Simulation summary

## MgBr2 (P-3m1)
PBE+D3 results
E_f: -1.52 eV atom⁻¹
experiment: formation enthalpy = -519 kJ/mol (298 K)